Calculations on orthorhombic Pd4SnZr [Cmmm] with r²SCAN yield a mean atoms-in-molecules (AIM) basin volume for Zr of 12.9 Å^3, a mean atoms-in-molecules (AIM) basin volume for Pd of 17.7 Å^3 and a mean atoms-in-molecules (AIM) basin volume for Sn of 16.7 Å^3. With r2SCAN+rVV10, we obtain for C14H17NO3S [P21] a mean atoms-in-molecules (AIM) basin volume for C of 10.7 Å^3, a mean atoms-in-molecules (AIM) basin volume for H of 5.8 Å^3, a mean atoms-in-molecules (AIM) basin volume for O of 17.3 Å^3, a mean atoms-in-molecules (AIM) basin volume for N of 12.9 Å^3 and a mean atoms-in-molecules (AIM) basin volume for S of 5.1 Å^3. With r2SCAN+U, we obtain for tetragonal GdMn2O5Ra [P4/mmm] a mean atoms-in-molecules (AIM) basin volume for Ra of 24.5 Å^3, a mean atoms-in-molecules (AIM) basin volume for Gd of 14.0 Å^3, a mean atoms-in-molecules (AIM) basin volume for Mn of 9.6 Å^3 and a mean atoms-in-molecules (AIM) basin volume for O of 12.8 Å^3. Calculations on monoclinic ruthenium diselenide [C2/m] with r2SCAN+rVV10 yield a mean atoms-in-molecules (AIM) basin volume for Ru of 14.3 Å^3 and a mean atoms-in-molecules (AIM) basin volume for Se of 22.8 Å^3. Calculations on Sr6Bi2PSe [P21/c] with r2SCAN+rVV10 yield a mean atoms-in-molecules (AIM) basin volume for Sr of 23.7 Å^3, a mean atoms-in-molecules (AIM) basin volume for Bi of 69.1 Å^3, a mean atoms-in-molecules (AIM) basin volume for P of 44.8 Å^3 and a mean atoms-in-molecules (AIM) basin volume for Se of 44.1 Å^3. With r²SCAN, we obtain for w-boron nitride [P63mc] a mean atoms-in-molecules (AIM) basin volume for B of 1.5 Å^3 and a mean atoms-in-molecules (AIM) basin volume for N of 10.3 Å^3. Calculations on Co5Pt6Cu [Cmmm] with r²SCAN yield a mean atoms-in-molecules (AIM) basin volume for Co of 10.0 Å^3, a mean atoms-in-molecules (AIM) basin volume for Pt of 16.8 Å^3 and a mean atoms-in-molecules (AIM) basin volume for Cu of 10.2 Å^3. With r2SCAN+rVV10, we obtain for monoclinic S4Sn3 [C2/m] a mean atoms-in-molecules (AIM) basin volume for Sn of 19.3 Å^3 and a mean atoms-in-molecules (AIM) basin volume for S of 27.8 Å^3. With r²SCAN, we obtain for CrAl [Fd-3m] a mean atoms-in-molecules (AIM) basin volume for Cr of 14.8 Å^3 and a mean atoms-in-molecules (AIM) basin volume for Al of 12.7 Å^3. With r²SCAN, we obtain for orthorhombic Au3Cs2Tl [Pmma] a mean atoms-in-molecules (AIM) basin volume for Cs of 34.5 Å^3, a mean atoms-in-molecules (AIM) basin volume for Au of 28.9 Å^3 and a mean atoms-in-molecules (AIM) basin volume for Tl of 34.7 Å^3. Calculations on tetragonal CoGa2Zr [I4mm] with r²SCAN yield a mean atoms-in-molecules (AIM) basin volume for Zr of 14.0 Å^3, a mean atoms-in-molecules (AIM) basin volume for Co of 14.8 Å^3 and a mean atoms-in-molecules (AIM) basin volume for Ga of 15.9 Å^3. With r2SCAN+rVV10, we obtain for monoclinic Na3PaTe6Ti2 [C2/m] a mean atoms-in-molecules (AIM) basin volume for Na of 9.9 Å^3, a mean atoms-in-molecules (AIM) basin volume for Pa of 22.5 Å^3, a mean atoms-in-molecules (AIM) basin volume for Ti of 12.9 Å^3 and a mean atoms-in-molecules (AIM) basin volume for Te of 43.2 Å^3. With r²SCAN, we obtain for orthorhombic Al7Pd [Cmcm] a mean atoms-in-molecules (AIM) basin volume for Pd of 25.1 Å^3 and a mean atoms-in-molecules (AIM) basin volume for Al of 14.3 Å^3. Calculations on tetragonal Mn3O2Sb2Sr2 [I4/mmm] with r²SCAN yield a mean atoms-in-molecules (AIM) basin volume for Sr of 17.7 Å^3, a mean atoms-in-molecules (AIM) basin volume for Mn of 14.1 Å^3, a mean atoms-in-molecules (AIM) basin volume for Sb of 36.3 Å^3 and a mean atoms-in-molecules (AIM) basin volume for O of 14.5 Å^3. Calculations on rhombohedral AuFr3Se2 [R-3c] with r2SCAN+rVV10 yield a mean atoms-in-molecules (AIM) basin volume for Fr of 46.7 Å^3, a mean atoms-in-molecules (AIM) basin volume for Au of 36.8 Å^3 and a mean atoms-in-molecules (AIM) basin volume for Se of 42.5 Å^3. Calculations on monoclinic BrO2SrTl [P21/m] with r2SCAN+rVV10 yield a mean atoms-in-molecules (AIM) basin volume for Tl of 20.7 Å^3, a mean atoms-in-molecules (AIM) basin volume for Sr of 18.4 Å^3, a mean atoms-in-molecules (AIM) basin volume for Br of 43.0 Å^3 and a mean atoms-in-molecules (AIM) basin volume for O of 17.0 Å^3.